Simulation summary

## bixbyite indium sesquioxide in Ia$\bar{3}$, substitutional cadmium on the indium site ($\mathrm{Cd_{In}}$), charge +1, spin 1, on the In site with 6 O at a mean 2.19 Å, about C2 symmetry, nucleus: In with 6 O at 2.13 to 2.22 Å, 4.33 Å from the atom with the most spin, mean of 2 alike
PBEsol on HSE06 geometries results
remark: a lower, rearranged state exists
quadrupolar coupling constant C$_Q$ of ¹¹⁵In: -104 MHz
spin-up minus spin-down electron count in the atom's Voronoi cell: 0.000 electrons